Calculated properties

r2SCAN meta-GGA run on cubic VMo (space group Pm-3m, No. 221), 1 + 1 superlattice (remark: doubtful: two programs disagree under PBEsol) finished: dimensionless electron–phonon coupling λel-ph = 0.325
SCAN+rVV10 run on orthorhombic Ge3SiO8 (space group Immm, No. 71) finished: computed minimum direct band gap = 3.070 eV